With ωB97M-V//PBE0-D3(BJ), we obtain for gaseous CuF a ground-state spin multiplicity of 1.
Calculations on gaseous Os(PF3)4 with ωB97M-V//PBE0-D3(BJ) yield a ground-state spin multiplicity of 1.
Calculations on gaseous WF2 (name: tungsten difluoride) with ωB97M-V//ωB97X-D3(BJ) (remark: a ground state's spin is unsure) yield a spin multiplicity of the ground state of 3.
With ωB97M-V//ωB97X-D3(BJ), we obtain for gaseous IrHF5 a ground-state spin multiplicity of 4.
With ωB97M-V//ωB97X-D3(BJ), we obtain for gaseous Ru(CNMe) (name: (methyl isocyanide)ruthenium) a spin multiplicity of the ground state of 3.
With ωB97M-V//ωB97X-D3(BJ), we obtain for gaseous Cu(vtms)⁻ (in loosely held pieces, anion of: (vinyltrimethylsilane)copper) a spin multiplicity of the ground state of 1.
With ωB97M-V//ωB97X-D3(BJ), we obtain for gaseous Mo(OEt)⁻ (anion of: ethoxomolybdenum) a spin multiplicity of the ground state of 5.
Calculations on gaseous Ni(allyl)2⁻ (anion of: bis(allyl)nickel) with ωB97M-V//ωB97X-D3(BJ) yield a spin multiplicity of the ground state of 2.